DFT results

crystal & space group & functional & calculated SOC-corrected band gap [eV] \\
\hline
Sr$_3$Li$_4$Sb$_4$ & Immm, #71 & r²SCAN+rVV10 & 0.00 \\
Bi$_3$CaO$_6$ & R$\bar{3}$, #148 & HSE & 0.00 \\